First-principles data

| Compound | System | Method | Shortest central atom–ligand distance d(Te–F) [Å] | Maximum centre-to-ligand Te–F distance [Å] | Smallest angle subtended at tellurium by two bonded fluorine atoms [°] | Maximum F–Te–F valence angle [°] |
|---|---|---|---|---|---|---|
| gaseous TeF6⁺ | doublet, cation of: tellurium hexafluoride | ωB97X-D3(BJ) | 1.789 | 2.435 | 77 | 180 |
| gaseous TeF5⁻ | singlet, anion of: tellurium pentafluoride | ωB97X-D3(BJ) | 1.874 | 1.969 | 82 | 165 |